Simulation summary

Calculations on a Ga atom (bonded to 4 O; 3.52 Å from the defect) at an O vacancy holding one H (charge +1; as H on metal; the missing O was bonded to 3 In and 1 Zn; nearest metals Zn at 1.9 Å, In at 2.0 Å, In at 2.4 Å, In at 2.4 Å and Ga at 3.5 Å) in amorphous InGaZnO4 with DFT (r2SCAN) (remark: not checked against measurements; a learned potential made the glass; without the cell's charged background, about 0.2 eV higher per unit of positive charge; with the core hole its sign may differ) yield a Ga 1s binding energy shift in the initial-state approximation, relative to the Ga mean in the pristine film of 0.18 eV and an initial-state Ga 1s core-level binding energy shift relative to the same atom in the defect-free structure of 0.24 eV. Calculations on the reaction C2H5S* + H2 → EtSH + H* at a full inhibitor layer of ethanethiol (bound by EtSH → C2H5S* + ½ H2; 6.1 per nm²) on clean (111) facet of Cu (cell footprint 1.48 nm²) with rev-vdW-DF2//r2SCAN+rVV10 (remark: r2SCAN+rVV10 missed its lab check on layers' densities and losses; a higher saddle may lie on the way) yield an ETS − EIS, with the adsorbed state as initial state (IS) of 1.03 eV and an ETS relative to the separated reactants of 1.00 eV. Calculations on an In atom (bonded to 6 O; 3.98 Å from the defect) at an O vacancy (charge +2; the missing O was bonded to 3 In and 1 Zn; nearest metals In at 2.3 Å, In at 2.4 Å, In at 2.4 Å, Zn at 2.7 Å and Ga at 3.6 Å) in amorphous 4:1:1 indium-gallium-zinc oxide with DFT (r2SCAN) (remark: not checked against measurements; a learned potential made the glass; includes a lasting rearrangement of the glass; without the cell's charged background, about 0.2 eV higher per unit of positive charge; with the core hole its sign may differ) yield an In 1s binding energy shift in the initial-state approximation, relative to the In mean in the pristine film of -0.03 eV and an initial-state In 1s core-level binding energy shift relative to the same atom in the defect-free structure of 0.09 eV. With DFT (r2SCAN), we obtain for tungsten silicide (WSi₂) (space group I4/mmm) (C11b-type, sheared along [100] on the (001) plane, remaining stresses relaxed to zero) (remark: this method missed its lab check; in r2SCAN an instability sets in before the peak) a theoretical shear strength at the first true-stress peak of 41.0 GPa and a τ_ideal/G of 0.185. Calculations on the reaction CH3CCH* → CH3CC* + H* on Ni(111) with RPBE//rev-vdW-DF2 yield an activation energy from the adsorbed reactant of 1.11 eV and an energy of the activated complex relative to the reactant in the gas phase of -0.56 eV. Calculations on the step with initial state SiC* and final state C* + Si* on Ir (111) with harmonic transition-state theory on optB88-vdW//rev-vdW-DF2 (remark: the same calculation in rev-vdW-DF2 missed its lab check on barriers) yield a log10(kf/s⁻¹) at 200 °C of 10.4, a log10(kf/s⁻¹) at 300 °C of 10.7, a log10(kf/s⁻¹) at 400 °C of 11.0 and a log10 of the reverse rate constant in s⁻¹ at 300 °C, per site at unit coverages of 6.3. With optB86b-vdW, we obtain for a 0°-aligned MoSe₂/MoSe₂ bilayer (bottom layer AbA, top layer BcB) (strain: +2% biaxial, stacking order: bottom → top, anions: uppercase) (remark: not checked against measurements) a potential step (top vacuum minus bottom vacuum) of -60.1 mV, a rigid-layer shear mode frequency of 18.2 1/cm, a rigid-layer compressional mode frequency of 29.8 1/cm, a valence band splitting at the K point (top two bands) of 65 meV and a site-averaged interlayer electrostatic potential difference φ_upper − φ_lower of -57.7 mV. With scalar-relativistic Hartree-Fock, we obtain for an isolated Cl⁰–Au⁰ atom pair (collision: head-on, energy: CM frame, electronic state: lowest found) (remark: not checked against measurements) a minimum interatomic separation R_min in a collision at 1000 eV of 0.610 angstrom and a minimum interatomic separation R_min in a collision at 3000 eV of 0.4283 angstrom. Calculations on non-polar orthorhombic HfO₂ (space group Pbcn) doped with 6.25 cat.% Gd and charge-balanced by oxygen vacancies on 1.56% of oxygen sites (fully relaxed, single Hf₃₀Gd₂O₆₃ SQS) with r2SCAN+rVV10 yield an effective coordination number of Gd of 5.7, a mean bond distance of Gd to its bonded neighbours of 2.276 angstrom, an effective coordination number of Hf of 5.7, a mean bond distance of Hf to its bonded neighbours of 2.078 angstrom, an effective coordination number of O of 2.9 and a mean bond distance of O to its bonded neighbours of 2.085 angstrom. With r2SCAN+rVV10, we obtain for the reaction H* + H* → H2(g) (recombinative desorption) at the two atoms of one dimer (Ge-H and Ge-H) on otherwise clean Si(001)-2×1, with its top two layers of Ge (cell cross-section 2.36 nm² parallel to the surface) (remark: other bonds change too; the surface rearranged as it relaxed) a ZPE correction to Ea of -0.11 eV and a change in zero-point energy on reaction to the separated products of -0.14 eV. Calculations on layered hexagonal (held flat) GaN with Y on 16.7% of the cation sites (stress-free, one quasi-random Ga40Y8N48 cell) with r2SCAN+rVV10 yield a V per cation of 24.01 Å³ and an axial ratio c/a of 1.387. With DFT (r2SCAN), we obtain for an Be atom dissolved interstitially in amorphous Ta₃₆Si₁₄N₅₀ (relaxation started from the biggest holes in the network, averaged over sites) (remark: not checked against measurements; a learned potential made the glass; the glass settled further at some sites) a solution energy with bulk beryllium as the reference state of -0.55 eV. With transition-state theory on PBE0-D3(BJ), we obtain for the gas-phase reaction Zr(NMe2)3(O2CH) → ZrH(NMe2)3 + CO2 (remark: not checked against measurements; the saddle lies below the separated products) a log10 of the high-pressure-limit rate constant in s⁻¹ at 200 °C of -6.5, a log10 of the high-pressure-limit rate constant in s⁻¹ at 300 °C of -3.0 and a log10 of the high-pressure-limit rate constant in s⁻¹ at 400 °C of -0.5. Calculations on a surface W atom (bonded to 10 W, and to C and Mo of the adsorbate; level with the adsorbate-free surface's top heavy atom; one of 2 alike) beside the adsorbed product of the step Mo(CO)6 → Mo(CO)5* + CO* on bare W(110) (coverage 0.88 per nm²) with RPBE ΔSCF on r2SCAN+rVV10 geometries (remark: its lab check passed, but had no case like this; the product may have lower forms) yield a W 4f7/2 binding energy (referenced to the Fermi level, calibrated to one measured line) of 31.33 eV and a ΔBE(W 4f7/2) vs. the substrate peak of -0.06 eV. With DFT (r2SCAN), we obtain for antipolar Pbca-ZrO₂ with 6.25% of the host cations replaced by scandium and 1.56% of the oxygen sites left vacant to compensate (fully relaxed, single Zr₃₀Sc₂O₆₃ SQS) (remark: not checked against measurements) a pseudocubic short-axis length of 5.046 angstrom, an intermediate-length cell edge in the pseudocubic setting of 5.108 angstrom and a largest of the three pseudocubic cell lengths of 5.260 angstrom. With r2SCAN ΔSCF, we obtain for N on O's site next to Sn on Zn's site in wurtzite ZnO (space group P63mc) (charge +1, atom: N with 3 Zn at 1.96 to 1.97 Å and 1 Sn at 1.97 Å, part of the defect) (remark: such values missed their lab check) a ΔEB(N 1s) relative to N_O (q = -1) of 2.02 eV, an initial-state N 1s binding-energy shift with respect to the N_O defect with charge -1 of 1.95 eV and a final-state screening term in ΔEB(N 1s) relative to N_O(q = -1) of 0.07 eV.